First-principles data

Q: What does DD-PBE0 on HSE06 geometries give for the Zn-Ta pair (ZnSn–TaSn) in rutile tin dioxide in #136 (charge +1, spin 1, about C1 symmetry, nucleus: Sn with 6 O at 2.01 to 2.15 Å, 2.15 Å from the atom with the most spin, mean of 2 alike) (remark: the isotropic part lacks core polarization)?
A: The isotropic ¹¹⁹Sn hyperfine coupling a is 68.8 MHz and the axial ¹¹⁹Sn hyperfine coupling b (A∥ = a + 2b) is 2.89 MHz.